amorphous In-Ga-Zn oxide (In:Ga:Zn = 4:1:1), In atom (bonded to 6 O at 2.07 to 2.49 Å), defect-free, quenched sample 7 by r2SCAN (remark: such values missed their lab check, which had only other elements; a learned potential made the glass) -> C_Q(¹¹⁵In) 217 MHz, quadrupole asymmetry parameter η 0.26
amorphous In-Zn oxide (In:Zn = 5:1), In atom (bonded to 5 O; to 4 O without the defect; 3.43 Å from the defect) at interstitial H (charge +1; as a hydroxyl; nearest metals In at 2.6 Å, In at 2.7 Å, In at 2.8 Å, In at 2.9 Å and In at 3.0 Å) by LAK on r2SCAN geometries (remark: such values missed their lab check, which had only other elements; a learned potential made the glass) -> C_Q(¹¹⁵In) 301 MHz
In2O3 in the amorphous phase, In atom (bonded to 6 O at 2.15 to 2.30 Å), quenched structure 5, no defects by HSE06 on r2SCAN geometries (remark: such values missed their lab check, which had only other elements; a learned potential made the glass) -> C_Q(¹¹⁵In) -94 MHz
amorphous In-Ga oxide (In:Ga = 1:1), In atom (bonded to 5 O; 3.74 Å from the defect) at an O vacancy (charge +2; the missing O was bonded to 2 In and 1 Ga; nearest metals In at 2.3 Å, In at 2.4 Å, Ga at 3.3 Å, In at 3.4 Å and In at 3.6 Å) by r2SCAN (remark: such values missed their lab check, which had only other elements; a learned potential made the glass) -> C_Q(¹¹⁵In) 133 MHz, quadrupole asymmetry parameter η 0.87
amorphous In-Zn-O with In:Zn = 2:1, In atom (bonded to 5 O and 1 H; to 6 O without the defect; 1.86 Å from the defect) at interstitial H (charge -1; as H on metal; nearest metals Zn at 1.7 Å, In at 1.9 Å, In at 2.7 Å, In at 3.1 Å and In at 3.2 Å) by r2SCAN (remark: such values missed their lab check, which had only other elements; a learned potential made the glass; usually not the lowest form at this charge) -> C_Q(¹¹⁵In) 177 MHz, quadrupole asymmetry parameter η 0.72
a-InGaZnO (In:Ga:Zn = 2:3:1), In atom (bonded to 6 O; 3.52 Å from the defect) at an O vacancy (charge +2; the missing O was bonded to 1 In and 2 Ga; nearest metals Ga at 2.3 Å, Ga at 2.4 Å, In at 2.6 Å, Zn at 2.8 Å and Ga at 3.1 Å) by LAK on r2SCAN geometries (remark: such values missed their lab check, which had only other elements; a learned potential made the glass; includes a lasting rearrangement of the glass) -> C_Q(¹¹⁵In) 139 MHz
amorphous In-Ga-O with In:Ga = 2:1, In atom (bonded to 6 O at 2.13 to 2.32 Å), quenched structure 7, no defects by r2SCAN (remark: such values missed their lab check, which had only other elements; a learned potential made the glass) -> C_Q(¹¹⁵In) -187 MHz, quadrupole asymmetry parameter η 0.37
amorphous In-Ga oxide (In:Ga = 1:2), In atom (with a share of the trapped electrons; neighbours O at 2.22, 2.24, 2.25 and 2.31 Å; nearest metal Ga at 2.75 Å; 1.69 Å from the defect) at an O vacancy holding one H (charge -1; as H on metal; the missing O was bonded to 1 In and 2 Ga; nearest metals Ga at 1.6 Å, In at 1.7 Å, Ga at 2.1 Å, Ga at 3.2 Å and Ga at 3.8 Å) by HSE06 on r2SCAN geometries (remark: such values missed their lab check, which had only other elements; a learned potential made the glass; metals trap two of the electrons, and in HSE06 such forms are almost never as stable as charge +1) -> C_Q(¹¹⁵In) -209 MHz, quadrupole asymmetry parameter η 0.86
amorphous In-Ga-O with In:Ga = 3:1, In atom (bonded to 6 O; 3.74 Å from the defect) at interstitial H (charge +1; as a hydroxyl; nearest metals Ga at 2.2 Å, In at 2.6 Å, In at 3.0 Å, Ga at 3.1 Å and In at 3.2 Å) by r2SCAN (remark: such values missed their lab check, which had only other elements; a learned potential made the glass) -> C_Q(¹¹⁵In) 211 MHz, quadrupole asymmetry parameter η 0.51
a-InGaZnO (In:Ga:Zn = 10:1:1), In atom (bonded to 4 O at 2.06 to 2.15 Å), quenched structure 6, no defects by HSE06 on r2SCAN geometries (remark: such values missed their lab check, which had only other elements; a learned potential made the glass) -> C_Q(¹¹⁵In) 330 MHz
a-InGaZnO (In:Ga:Zn = 1:2:1), In atom (bonded to 6 O at 2.10 to 2.35 Å), quenched structure 5, no defects by HSE06 on r2SCAN geometries (remark: such values missed their lab check, which had only other elements; a learned potential made the glass) -> C_Q(¹¹⁵In) -210 MHz
a-InGaZnO (In:Ga:Zn = 3:1:1), In atom (bonded to 5 O; 3.42 Å from the defect) at an O vacancy with one H 2.1 Å away (charge -1; as H on metal; the missing O was bonded to 1 In and 3 Zn; the metals nearest to the vacant site are Zn at 1.6 Å, Zn at 1.9 Å, In at 2.0 Å, Zn at 2.7 Å and Zn at 3.3 Å) by r2SCAN (remark: such values missed their lab check, which had only other elements; a learned potential made the glass; it may ionize in a larger cell; metals trap two of the electrons, and in HSE06 such forms are almost never as stable as charge +1; the sign means little, as η is near 1) -> C_Q(¹¹⁵In) 277 MHz, quadrupole asymmetry parameter η 0.95
a-InGaZnO (In:Ga:Zn = 3:2:1), In atom (bonded to 5 O; to 6 O without the defect; 2.39 Å from the defect) at an O vacancy with one H 2.3 Å away (charge -1; as H on metal; the missing O was bonded to 2 In and 2 Ga; the metals nearest to the vacant site are In at 1.8 Å, Ga at 2.2 Å, In at 2.4 Å, Ga at 2.4 Å and In at 2.8 Å) by r2SCAN (remark: such values missed their lab check, which had only other elements; a learned potential made the glass; metals trap two of the electrons, and in HSE06 such forms are almost never as stable as charge +1) -> C_Q(¹¹⁵In) 155 MHz, quadrupole asymmetry parameter η 0.34
amorphous In-Zn-O with In:Zn = 1:1, In atom (bonded to 5 O; 3.02 Å from the defect) at interstitial H (charge -1; as a hydroxyl; nearest metals Zn at 2.3 Å, In at 2.5 Å, Zn at 2.5 Å, Zn at 2.7 Å and In at 3.0 Å) by r2SCAN (remark: such values missed their lab check, which had only other elements; a learned potential made the glass; it may ionize in a larger cell; metals trap two of the electrons, and in HSE06 such forms are almost never as stable as charge +1; includes a lasting rearrangement of the glass; the sign means little, as η is near 1) -> C_Q(¹¹⁵In) 255 MHz, quadrupole asymmetry parameter η 1
amorphous In-Ga-Zn oxide (In:Ga:Zn = 1:4:1), In atom (bonded to 5 O at 2.00 to 2.24 Å), defect-free, quenched sample 7 by r2SCAN (remark: such values missed their lab check, which had only other elements; a learned potential made the glass) -> C_Q(¹¹⁵In) 138 MHz, quadrupole asymmetry parameter η 0.72
amorphous In-Ga oxide (In:Ga = 1:5), In atom (bonded to 6 O; 2.65 Å from the defect) at interstitial H (charge -1; as a hydroxyl; nearest metals Ga at 2.2 Å, Ga at 2.3 Å, In at 2.7 Å, Ga at 3.3 Å and Ga at 3.6 Å) by LAK on r2SCAN geometries (remark: such values missed their lab check, which had only other elements; a learned potential made the glass; the structure isn't a minimum in HSE06; it may ionize in a larger cell; metals trap two of the electrons, and in HSE06 such forms are almost never as stable as charge +1) -> C_Q(¹¹⁵In) 268 MHz
a-InGaZnO (In:Ga:Zn = 5:1:6), In atom (bonded to 6 O; 3.86 Å from the defect) at an O vacancy holding one H (charge -1; as H on metal; the missing O was bonded to 4 Zn; nearest metals Zn at 1.8 Å, Zn at 1.9 Å, Zn at 2.1 Å, Zn at 2.1 Å and Ga at 3.5 Å) by LAK on r2SCAN geometries (remark: such values missed their lab check, which had only other elements; a learned potential made the glass; it may ionize in a larger cell; metals trap two of the electrons, and in HSE06 such forms are almost never as stable as charge +1) -> C_Q(¹¹⁵In) 161 MHz